First-principles data

Formula & Symmetry & Case & Theory & Result \\
\hline
HgB$_{2}$Se$_{2}$ & R$\bar{3}$m & - & HSE06+D3 & calculated energy band gap 0.54 eV \\
LaTh$_{2}$H$_{6}$ & I4/mmm & - & r2SCAN meta-GGA & average volume per atom 14.1 A^3/atom \\
L12 TiNi$_{3}$ & - & element: Ni & r2SCAN, harmonic & lowest Γ-point optical phonon frequency (r2SCAN, negative if imaginary) 205 cm-1; r2SCAN wavenumber of the highest optical mode at Γ excluding the non-analytical term 279 cm-1; r2SCAN frequency of the softest cell-doubling mode (imaginary shown as negative) 136 cm-1; largest imaginary phonon frequency (r2SCAN, given as negative, 0 if none) 0 cm-1; ω$_{max}$ (r2SCAN) 297 cm-1; r2SCAN phonon frequency averaged over all modes 212 cm-1 \\
ε1-Cu$_{3}$Ge & - & - & r2SCAN, harmonic & lowest Γ-point optical phonon frequency (r2SCAN, negative if imaginary) 103 cm-1; r2SCAN wavenumber of the highest optical mode at Γ excluding the non-analytical term 242 cm-1; r2SCAN frequency of the softest cell-doubling mode (imaginary shown as negative) 64 cm-1; largest imaginary phonon frequency (r2SCAN, given as negative, 0 if none) 0 cm-1; ω$_{max}$ (r2SCAN) 242 cm-1; r2SCAN phonon frequency averaged over all modes 146 cm-1 \\
Zn$_{3}$BeS$_{4}$ & P6$_{3}$mc & - & r2SCAN meta-GGA & rigidity modulus 41 GPa; tensile modulus 106 GPa \\
Cu$_{2}$TiTe$_{3}$ & Imm2 & temperature: 600, bands: hse06, carriers: holes, doping: 19 & perturbation theory (r2SCAN) & ε$_{∞}$ used in AMSET 11.3 \\
Rb2Na2Sn2Sb2BrCl & R3m & temperature: 600, bands: hse06, carriers: electrons, doping: 19 & strained cells' levels (r2SCAN, without spin-orbit coupling) & electron DP constant 2.1 eV \\
delafossite LuAgO$_{2}$ & - & - & r2SCAN meta-GGA & average volume per atom 15.6 A^3/atom \\
KAl$_{2}$GeAs(12$\bar{1}$) surface & P2$_{1}$/c & - & r2SCAN+rVV10 & surface energy σ 0.57 J m-2 \\
BeGeN$_{2}$ & I$\bar{4}$2d & carriers: holes & a model fitted to full electron-phonon transport (PBEsol, on bands fitted to HSE06's, with spin-orbit coupling) & p-type PF_max (averaged over directions, model fitted to full electron-phonon matrix elements) 48 μW/(cm K²) \\
Cu$_{5}$AgAl$_{6}$Si$_{11}$P$_{20}$Se$_{4}$ & P1 & - & HSE06 hybrid DFT & magnetization M 0.00 μ_B/atom \\
Ni$_{3}$Pd$_{5}$ & P4/mmm & - & r2SCAN meta-GGA & theoretical density 10.92 g/cm3; formation energy with respect to competing phases 18 meV/atom; energy of cohesion 4.29 eV/atom; density of states at the Fermi level 0.99 per eV per atom \\
LiHg$_{2}$AlPo$_{4}$ & I$\bar{4}$ & - & r2SCAN meta-GGA & theoretical density 7.40 g/cm3; formation energy with respect to competing phases 14 meV/atom; energy of cohesion 2.17 eV/atom \\
Tl$_{2}$Ca$_{2}$Pb$_{2}$Mg$_{3}$Ge$_{4}$S$_{16}$ & I$\bar{4}$2d & temperature: 300 & Boltzmann equation in r2SCAN & average lattice thermal conductivity at 300 K from the Boltzmann transport equation with r2SCAN 0.42 W m-1 K-1; smallest principal value of the lattice thermal conductivity tensor at 300 K from the Boltzmann transport equation with r²SCAN 0.41 W m-1 K-1; r2SCAN Boltzmann-transport lattice thermal conductivity anisotropy (highest/lowest direction) at 300 K 1.08; mean relative phonon linewidth at 300 K (r2SCAN) 5.7 %; off-diagonal share of κ$_{lat}$ at 300 K with the r2SCAN meta-GGA 69 % \\
ThNiSn & F-43m & temperature: 300 & Boltzmann equation in r2SCAN & r2SCAN direction-averaged lattice thermal conductivity κ$_{L}$ at 300 K 6.58 W m-1 K-1; smallest principal value of the lattice thermal conductivity tensor at 300 K from the Boltzmann transport equation with r²SCAN 6.58 W m-1 K-1; r2SCAN Boltzmann-transport lattice thermal conductivity anisotropy (highest/lowest direction) at 300 K 1.00; mean phonon Γ/ω at 300 K (r2SCAN BTE) 1.20 %; off-diagonal share of the lattice thermal conductivity at 300 K from r2SCAN Boltzmann transport 2.00 % \\
C40 TaSi$_{2}$ & - & - & Eliashberg theory (on r2SCAN's linear response, with PBEsol's spin-orbit correction) & λ⟨ω²⟩ (r2SCAN, with any SOC correction) 338 meV²; Allen–Dynes logarithmic average frequency 23.5 meV \\
Rh2Ir & Cmcm & - & r2SCAN meta-GGA & intermediate-to-maximum principal plasma frequency ratio 0.94; fraction of incident solar radiation absorbed by a flat surface 19 %; visible light transmittance of a film 10 nm thick 10 %; localised surface plasmon Q factor (−ε$_{1}$/ε$_{2}$) for 633 nm light 0.95; R(633 nm) 79 %; difference in %R between polarizations (λ = 633 nm) 5 points \\
As2TeO8 & Cc & wavelength: 266, thickness: 1200, diameter: 40, bias: 3, gap: HSE06, bands: semilocal & a photodiode's simulation (drift-diffusion, with HSE06's gap and AMSET on r2SCAN's bands) & photodiode 3 dB bandwidth 9.16 GHz; photodiode quantum efficiency (QE) at 266 nm 100 %; efficiency-bandwidth product 9.16 GHz; photodiode saturation current density 955.7 A/cm² \\
Sr$_{7}$CaIr$_{2}$O$_{12}$ & R32 & - & r2SCAN meta-GGA & rigidity modulus 55 GPa; tensile modulus 141 GPa \\
Bi$_{2}$SiTe$_{4}$ & R$\bar{3}$m & - & HSE06+D3 & magnetization M 0.00 μ_B/atom \\
Pa$_{2}$BeB$_{10}$ & Cmmm & - & r2SCAN meta-GGA & theoretical density 7.79 g/cm3; formation energy with respect to competing phases 50 meV/atom; energy of cohesion 6.47 eV/atom; density of states at the Fermi level 0.36 per eV per atom \\
Sc$_{2}$Ir$_{5}$InB$_{2}$ & P4/mbm & - & r2SCAN meta-GGA & theoretical density 14.04 g/cm3; formation energy with respect to competing phases -27 meV/atom; energy of cohesion 6.66 eV/atom; density of states at the Fermi level 0.14 per eV per atom \\
La$_{8}$NiRh$_{5}$ & I$\bar{4}$ & - & r2SCAN meta-GGA & average volume per atom 25.8 A^3/atom \\
Ba$_{2}$MgBi$_{2}$F$_{2}$ & P4/nmm & - & r2SCAN+rVV10 & theoretical density 6.40 g/cm3; formation energy with respect to competing phases 47 meV/atom; energy of cohesion 4.13 eV/atom; density of states at the Fermi level 0.11 per eV per atom \\